At the DFT (r2SCAN) level, tetragonal MgHfIr₂ in P4/mmm shows a DOS at the Fermi level of 0.21 per eV per atom.
At the DFT (r2SCAN) level, NiAl5 in P4/mmm shows a shortest Ni–Al distance of 2.48 Å and a nearest-neighbour Al–Al distance of 2.79 Å.
According to DFT (r2SCAN), tetragonal ScTi₂ZnN in P4/mmm has a DOS at the Fermi level of 0.48 per eV per atom.
According to hybrid DFT (HSE06), NaAtO2F2 in Cmcm has a calculated Eg^dir of 5.51 eV, a calculated band-gap energy (incl. SOC) of 4.61 eV and a calculated smallest direct gap including spin–orbit coupling (SOC) of 4.84 eV.
According to DFT (r2SCAN), Hf2Mn in Fd-3m has an electric field gradient (EFG) Vzz at manganese nuclei of 1.10 ×10²¹ V/m², an EFG asymmetry (Mn) of 0.52, a magnitude of the Mn quadrupole coupling constant of 8.77 MHz and a highest ν_NQR(Mn) of 2.51 MHz.
At the DFT (r2SCAN) level, triclinic Y₃SbO₇ in P1̄ shows a compression modulus of 162 GPa.
At the DFT (r2SCAN) level, tetragonal CoZn₃ in I4/mmm (remark: With all its spins parallel, the crystal lies 2.2 meV per spin above this order in r2SCAN, which is far less than in the model. So its spins don't follow the model, and none of these values can be relied on) shows a mean Co spin moment together with the spin it induces in its surroundings of 1.14 μ_B.
At the r2SCAN+rVV10 level, triclinic C₉H₁₄Cl₄ in P1̄ shows an average C Bader charge of 0.07 e, an average H Bader charge of 0.02 e and an average Cl Bader charge of -0.23 e.
At the r2SCAN+rVV10 shifted to the HSE06 gap level, orthorhombic P₂O₃F₄ in Pcca shows a photon energy at which the direct absorption coefficient reaches 1 μm⁻¹ of 7.93 eV, a calculated offset of the absorption onset above the band gap of 0.12 eV, a photon energy at which the direct absorption coefficient reaches 10 μm⁻¹ of 10.22 eV, a 589 nm absorption coefficient due to k-conserving transitions of 0.00 per μm and a η_max of an ideal 0.5 μm thick solar cell (direct transitions only) of 0.0 %.
At the r2SCAN+rVV10 level, C15H13Cl2N3O5Pt in P-1 shows an average N Bader charge of -1.24 e, an average H Bader charge of 0.20 e, an average Pt Bader charge of 0.81 e, an average C Bader charge of 0.20 e, an average O Bader charge of -1.09 e and an average Cl Bader charge of 1.37 e.
At the hybrid DFT (HSE06) level, triclinic RuAs₃ in P1̄ shows a calculated band gap of 1.44 eV.
According to DFT (r2SCAN), Co2ZnAl in P4/mmm has an electric field gradient (EFG) Vzz at cobalt nuclei of 0.76 ×10²¹ V/m², an EFG asymmetry (Co) of 0.00, a magnitude of the Co quadrupole coupling constant of 7.74 MHz, a highest ν_NQR(Co) of 1.66 MHz, an electric field gradient (EFG) Vzz at zinc nuclei of -0.16 ×10²¹ V/m² and an EFG asymmetry (Zn) of 0.00.
At the DFT (r2SCAN) level, La3Ag6In5 in Immm shows a ρλ product along the least favorable axis of 25.8 ×10⁻¹⁶ Ω m².
At the DFT (r2SCAN) level, monoclinic SrCr₄S₇ in P2₁ shows a magnetization M of 0.00 Bohr magnetons per atom.
According to DFT (r2SCAN), tetragonal Hf₄NiZn in P4/mcc has an ε″ (interband, 0.5 eV) of 114, an ε″ (interband, 0.75 eV) of 65, an ε″ (interband, 1 eV) of 45, an ε″ (interband, 1.25 eV) of 28, an ε″ (interband, 1.5 eV) of 23 and an ε″ (interband, 2 eV) of 17.
At the DFT (r2SCAN) level, rhombohedral SrAu₄In₂Al in R3̄m shows an electronic density of states N(EF) with SO coupling of 0.31 per eV per atom.
At the r2SCAN+rVV10 level, BaZrZnAs3 in P21/m shows an As 4s-band center vs. EF (occupied states) of -10.19 eV, an As 4p orbital occupancy per atom of 4.2 and an As 4p-band center vs. EF (occupied states) of -1.99 eV.
According to r2SCAN+rVV10, ZrPoS in P3m1 has an ε′(633 nm) of 3.9 and an ε″(633 nm) of 6.6.
According to r2SCAN shifted to the HSE06 gap, rhombohedral Ba₂Zn(BO₃)₂ in R3̄m has a photon energy at which the direct absorption coefficient reaches 1 μm⁻¹ of 6.32 eV, a calculated offset of the absorption onset above the band gap of 0.66 eV, a photon energy at which the direct absorption coefficient reaches 10 μm⁻¹ of 7.49 eV, a 589 nm absorption coefficient due to k-conserving transitions of 0.00 per μm and a η_max of an ideal 0.5 μm thick solar cell (direct transitions only) of 0.0 %.
At the DFT (r2SCAN) level, monoclinic CsKLiH₃ in P2₁/m shows a band gap Eg neglecting spin-orbit coupling (r2SCAN) of 3.29 eV.
According to r2SCAN+rVV10, monoclinic K₃BSe₃ in C2/c has a convex hull distance ΔE_hull of 12 meV/atom, an energy of cohesion of 3.52 eV/atom and a density ρ of 2.91 g/cm^3.
At the DFT (r2SCAN) level, monoclinic LiSr₂ReN₄ in P2₁/m shows an elastic stiffness constant C44 of 46.5 GPa, an elastic stiffness constant C55 of 44.6 GPa, an elastic stiffness constant C66 of 28.8 GPa, an elastic stiffness constant C15 of 6.1 GPa, an elastic stiffness constant C25 of 2.2 GPa and an elastic stiffness constant C35 of -1.6 GPa.
According to DFT (r2SCAN), orthorhombic Hf₂NbC₃ in Pnma has a shortest Nb–C distance of 2.27 Å and a shortest Hf–C distance of 2.28 Å.
According to DFT (r2SCAN), hexagonal Sr₃VN₃ in P6₃/m has a convex hull distance ΔE_hull of 70 meV/atom, an energy of cohesion of 4.58 eV/atom and a density ρ of 4.28 g/cm^3.